Computed values

the study of a defect (r2SCAN, against HSE06's band edges) run on Al2Si2O7 [C2/c], As_i defect finished: defect's formation energy in mid-gap, under the growth that favours it = 5.08 eV, interstitial's formation energy in mid-gap, from its element = 5.08 eV
DFT-r2SCAN run on yttrium rhodium silicide Y2Rh2Si [Immm] finished: bulk modulus = 115 GPa